DFT results

[rev-vdW-DF2] CH3C(C)OH(ads) on Cu(111) (remark: this method missed its lab check): formation energy (against CH4(g), H2O(g) and H2(g)) = 3.86 eV
[r2SCAN+rVV10] RuO4 adsorbed on the hydroxylated (-111) surface of monoclinic HfO2 carrying 2.3 terminal OH, 2.3 bridging OH and 2.3 H2O per nm², molecular adsorption, coverage 0.76 nm⁻² (remark: a bond of the surface opens): deformation energy of the surface = 1.05 eV, deformation energy of the adsorbate = 1.89 eV, interaction energy of the deformed adsorbate and surface = -3.95 eV, nonlocal dispersion term of the adsorption energy = -0.47 eV, zero-point energy change on adsorption = 0.04 eV, highest harmonic wavenumber of the adsorbate = 949 cm-1
[DD-RSH-CAM] 2H-MoS2 (space group P63/mmc), Er on Mo's site (remark: a charge may not be stable; this method missed its lab check; 4f levels left out): transition level above valence band (-2/-3) = 1.44 eV, transition level below conduction band (-2/-3) = 0.03 eV
[binary-encounter-Bethe (BEB) theory on Hartree-Fock orbitals with an ωB97M-V threshold] gaseous Mg(NHMe)2, name: bis(methylamido)magnesium (remark: not checked against measurements): total electron-impact ionization cross section at 8 eV = 0.00776 Å², total electron-impact ionization cross section at 10 eV = 0.834 Å², total electron-impact ionization cross section at 12 eV = 1.63 Å², total electron-impact ionization cross section at 15 eV = 3.09 Å², total electron-impact ionization cross section at 20 eV = 6.17 Å², total electron-impact ionization cross section at 30 eV = 10.3 Å²
[DFT (PBEsol)] single Ag adatom on Si(111), with one CH3 on each top Si atom, not reacted with the substrate (remark: the same calculation in r2SCAN+rVV10 missed its lab check): binding energy against the free atom (positive if bound) = 0.14 eV
[RPBE on r2SCAN geometries] Ru (space group Fm-3m), Mn on Ru's site at the intrinsic stacking fault on (111) (remark: not checked against measurements): segregation energy (on the site nearest the fault plane, negative if bound) = 0.096 eV, segregation energy (on the lowest site near the fault, negative if bound) = -0.037 eV
[PBE0-D3(BJ)//ωB97X-D3(BJ)] gas-phase ion-pair formation e⁻ + PH(tBu) → PH⁻ + tBu⁺ + e⁻ (remark: not checked against measurements): thermochemical threshold energy at 0 K = 8.27 eV
[LAK on r2SCAN geometries] non-crystalline In–Ga–Zn oxide with [In]:[Ga]:[Zn] = 5:1:3, O atom (bonded to 2 In and 1 Zn; to 2 In and 2 Zn without the defect; 3.19 Å from the defect) at an O vacancy (charge +2; the missing O was bonded to 3 In and 1 Zn; nearest metals In at 2.3 Å, In at 2.3 Å, Zn at 2.6 Å, In at 2.6 Å and In at 3.7 Å) (remark: such values missed their lab check; a learned potential made the glass; the sign means little, as η is near 1): quadrupole coupling C_Q of ¹⁷O = -3.83 MHz
[transition-state theory on HSE06-D3(BJ)//r2SCAN+rVV10] amorphous SiO2 with 4.1 OH per nm², reaction O-H* + Mo(NtBu)2(NMe2)2 → O-Mo(NtBu)2(NMe2)* + HNMe2 (Mo(NtBu)2(NMe2)2 = bis(tert-butylimido)bis(dimethylamido)molybdenum) at a full inhibitor layer of (dimethylamino)trimethylsilane (bound by SiMe3(NMe2) + H* → SiC3H9* + C2H7N; 2.8 per nm²), 1.45 nm² cell, gas at 10 Pa (remark: not checked against measurements; one patch of a glass that a learned potential made; the slab has a lower form; with estimated vibrations): log10 of the net rate per site in s⁻¹, ignoring competing reactions (150 °C) = -28.0, log10 of the net rate per site in s⁻¹, ignoring competing reactions (250 °C) = -24.2, log10 of the net rate per site in s⁻¹, ignoring competing reactions (350 °C) = -21.6
[DFT (r2SCAN)] H_i in low-density a-InGaZnO4 (ρ = 5.24 g/cm³), H attached to Zn (1.60 Å) and a second Zn (1.73 Å), 2.53 Å from the closest O, charge state q = -1 (remark: a learned potential made the glass; this method's wavenumbers just missed their lab check): highest harmonic wavenumber of H = 1822 cm-1, Bader charge of H = -0.43 e
[DFT (r2SCAN)] AlN (wurtzite), B content 12.5% of cation sites, unstressed, disorder represented by a single Al42B6N48 quasirandom cell: longitudinal sound speed along c at open circuit = 11.28 km/s
[transition-state theory on r2SCAN+rVV10 (no better than guessing on published processes)] Si(100)-(2×1), with one H on each dimer atom versus amorphous SiO2 with 4.1 OH per nm², initial uptake of Si2Cl6 after the inhibitor (dimethylamino)trimethylsilane (100 Pa; a layer with a one-molecule gap in each cell wherever it stays), precursor at 10 Pa (remark: this method missed its lab check on sticking probabilities; first steps on ideal surfaces, not a film's selectivity; one patch of a glass that a learned potential made; the limits are for a further step that takes 1 s or no time; the slab has a lower form; this approach missed its lab check on selectivity): lower limit of log10 of the uptake rate on H-terminated Si over that on SiO2 (250 °C) = -6.4, upper limit of log10 of the uptake rate on H-terminated Si over that on SiO2 (250 °C) = -3.2
[r2SCAN+rVV10] short-circuited Pt(001)/PbTiO3(001)/Pt(001) capacitor with a tetragonal P4mm film, 17 cation planes thick, ending in PbO, fcc Pt strained to fit the film, abrupt single-domain model, with La in place of all the outermost cations at its top interface, polarized away from the top interface (remark: not checked against measurements; a band edge is near the Fermi level in r2SCAN+rVV10, so carriers may spill into the film): out-of-plane electric field in the film (negative if it opposes the polarization) = -2.6 MV/cm
[PBEsol + defect scattering theory] LiAl (space group Fd-3m), point defect Li_Al (remark: not checked against measurements): residual resistivity in the dilute limit = 34.3 μΩ cm per at.%
[RPBE on r2SCAN geometries] Nb2N (space group P-31m), vacancy-mediated migration of Ni, Nb-site substitutional–vacancy pair, vacancy also on the Nb site (remark: the same calculation in r2SCAN missed its lab check): activation energy of diffusion at a fixed vacancy concentration = 2.46 eV
[PBEsol ΔSCF on r2SCAN+rVV10 geometries] bare (110) face of RuAl, Zr atom (bonded to 3 N and 5 C) of intact adsorbed ZrCp(NMe2)3, adsorbate coverage of 1.00 per nm² (remark: its lab check passed, but had no case like this; its calibration, in a metal, may not carry over; less sure for a transition metal in a compound): core-level Zr 3d5/2 binding energy (from the Fermi level, calibrated to one measured line) = 180.15 eV
[HSE06 on r2SCAN geometries] non-crystalline In–Ga–Zn oxide with [In]:[Ga]:[Zn] = 2:1:1, In atom (bonded to 5 O; to 6 O without the defect; 2.28 Å from the defect) at an O vacancy (charge +2; the missing O was bonded to 1 In, 1 Ga and 1 Zn; nearest metals Ga at 2.1 Å, Zn at 2.1 Å, In at 2.3 Å, In at 3.7 Å and In at 3.8 Å) (remark: such values missed their lab check, which had only other elements; a learned potential made the glass): quadrupole coupling C_Q of ¹¹⁵In = 352 MHz
[scalar-relativistic LDA] pair of neutral Rb and Ru atoms in vacuum, lowest unrestricted SCF solution located (remark: unlike r2SCAN's): net number of unpaired spins (0.35 Å apart) = 3, net number of unpaired spins (2.2 Å apart) = 1
[PBE0-D3(BJ)//ωB97X-D3(BJ)] the gas-phase dissociative electron attachment e⁻ + SiH(NiPr2) → SiH⁻ + NiPr2 (remark: not checked against measurements): thermochemical threshold energy at 0 K = 2.55 eV
[ωB97M-V//ωB97X-D3(BJ)] gas-phase dissociation AlBr3(SMe2)⁺ → AlBr2(SMe2)⁺ + Br (remark: not checked against measurements): dissociation energy at 0 K = 0.98 eV
[r2SCAN+rVV10] Al0.83Sc0.17N (wurtzite), Gd content 12.5% of cation sites, unstressed, disorder represented by a single Al34Sc8Gd6N48 quasirandom cell: mean Born effective charge of N (perpendicular to c) = -2.76 e, mean Born effective charge of N (along c) = -2.93 e
[DFT (r2SCAN)] Al3Y (space group P6_3/mmc), point defect v_Y (remark: not checked against measurements; a lower path may exist; an unusually large prefactor, for which the harmonic approximation is untested): Vineyard attempt frequency (along c) = 3500 THz
[rev-vdW-DF2] single Pd atom on freestanding 1H-TaS2 monolayer with one S vacancy in the top S layer, at the transition state for crossing the sheet: height above the sheet's mid-plane = 0.16 Å, Bader charge of Pd = -0.15 e, Hirshfeld moment of Pd = 0.00 μB, net spin moment = 0 μB, shortest Pd-S distance = 2.30 Å, shortest Pd-Ta distance = 2.68 Å
[HSE06 + one-dimensional multiphonon theory] β-Si3N4, point defect C_N, N site, CN = 3 (Si), d_avg = 1.73 Å, M = 0 μB (q = +1), 1 μB (q = 0) (remark: one vibration describes it poorly; such values missed their lab check badly, and real capture can be far faster): direct multiphonon capture cross-section at 300 K (hole capture at charge 0) = 3.9e-14 cm², direct multiphonon capture cross-section at 150 K (hole capture at charge 0) = 5.8e-14 cm², direct multiphonon capture cross-section at 450 K (hole capture at charge 0) = 3e-14 cm², direct multiphonon capture coefficient at 300 K (hole capture at charge 0) = 4.5e-07 cm³/s, activation energy of the capture cross-section near 300 K (hole capture at charge 0) = -0.02 eV